We ran DFT-r2SCAN on Ba2ErCu3O6 (space group P4/mmm) and found that its G is 48.3 GPa, its elastic modulus (E) is 126 GPa, its Poisson's ratio (μ) is 0.30, its density ρ is 6.93 g/cm^3, its hydrostatic bulk modulus is 96.7 GPa and its universal elastic anisotropy index is 1.7.